{"compound": "Eu2LiN2Rh", "space_group": "Pmmm", "method": "r2SCAN meta-GGA", "net magnetic moment μ [μB/atom]": 2.3}